HSE06 predicts that interstitial N in wurtzite ZnO in P63mc (charge +2, spin 1/2, about Cs symmetry, nucleus: Zn with 3 O at 1.89 to 1.96 Å and 1 N at 1.97 Å, 1.97 Å from the atom with the most spin) (remark: this charge is never the stable one) has a ⁶⁷Zn quadrupolar coupling constant C_Q of 27.6 MHz, an electric field gradient asymmetry parameter of 0.35, a Voronoi atomic spin population ρ of 0.000 electrons, an integrated s spin density inside the atomic PAW sphere of -0.004 electrons, an integrated p spin density inside the atomic PAW sphere of -0.006 electrons and a N_d↑ − N_d↓ in the atom's PAW sphere of 0.006 electrons.